LAK ΔSCF on r²SCAN geometries gives a metal with a share of the trapped electrons at interstitial H (charge -1; with two electrons trapped on metals) in amorphous InGaZnO4 quenched at 270 K/ps (remark: not checked against measurements; a learned potential made the glass; without the cell's charged background, about 0.2 eV higher per unit of positive charge; some sites may ionize in a larger cell; some sites aren't minima in HSE06; some sites include a lasting rearrangement of the glass; most sites are probably less stable than at charge +1) an In 3d core-level shift (CLS) averaged over 35 In sites and referenced to the mean In binding energy in the defect-free film of -0.45 eV, an In 3d binding energy minus its mean value in the defect-free film (minimum over 35 In sites) of -0.85 eV, an In 3d core-level binding energy shift relative to the In average in the defect-free film (maximum over 35 sites where the atom is In) of 0.08 eV, an avg. ΔBE(In 3d) (15 sites bonded to 3 O, vs. mean In BE of the defect-free film) of -0.33 eV, an avg. ΔBE(In 3d) (15 sites bonded to 4 O, vs. mean In BE of the defect-free film) of -0.51 eV and an avg. ΔBE(In 3d) (4 sites bonded to 5 O, vs. mean In BE of the defect-free film) of -0.54 eV.